Simulation summary

| formula | space group | system | method | unoccupied surface-state position below the conduction band edge [eV] | isotropic part of the surface stress tensor (positive for tension) [N/m] |
|---|---|---|---|---|---|
| MgGa2SiAs4 | I-42m | (102) surface, ending in MgGa2SiAs4 over MgGa2SiAs4 | DFT (r2SCAN) | 0.17 | 0.6 |
| Zn2PN3 | Cmc21 | (100) surface, ending in Zn over N | DFT (r2SCAN) | 0.15 | 0.7 |
| FeSr2O3F(100) slab | P4/nmm, #129 | FeSr2O3F termination above FeSr2O3F | r2SCAN+U | 0.20 | 1.2 |
| BiS2 | P21 | (001) surface, ending in Bi over S | r2SCAN+rVV10 | 0.30 | 0.7 |
| wurtzite beryllium telluride(21-30) slab | P63mc, #186 | BeTe termination above BeTe | DFT (r2SCAN) | 0.17 | 0.1 |
| chalcopyrite zinc silicon arsenide(101) slab | - | half a layer of As termination above Zn | DFT (r2SCAN) | 0.26 | 1.8 |
| M-type lutetium tantalate(11-1) slab | - | O termination above Lu | DFT (r2SCAN) | 0.18 | 2.7 |
| Sn2Sr5P6(010) slab | Pbam, #55 | Sr termination above P | r2SCAN+rVV10 | 0.11 | 0.1 |
| Sr4HfO6 | R-3c | (11-20) surface, ending in 2 Sr over 2 O | DFT (r2SCAN) | 0.96 | 0.2 |
| Mg3N2 | R-3c | (01-12) surface, ending in Mg over N | DFT (r2SCAN) | 0.24 | 0.6 |
| CdMg5O6(111) slab | C2/m, #12 | Mg2O termination above O | DFT (r2SCAN) | 0.96 | 1.7 |
| Cu4O3(100) slab | I41/amd, #141 | half a layer of Cu termination above Cu2O3 | DFT (r2SCAN) | 0.43 | 1.6 |
| Pb2KBr5(112) slab | I4/mcm, #140 | half a layer of Br termination above half a layer of K2Pb2, Br, half a layer of Br and Pb | r2SCAN+rVV10 | 0.11 | 0.1 |
| kusachiite (copper bismuth oxide) | - | (001) surface, CuO4 termination above 4 Bi | DFT (r2SCAN) | 0.39 | 0.6 |
| SrNi2P2O8(010) slab | P-1, #2 | NiO termination above O, O, P and O | r2SCAN+U | 0.57 | 0.9 |
| BiLuO3(001) slab | Pnma, #62 | 2 O termination above O | DFT (r2SCAN) | 0.73 | 1.4 |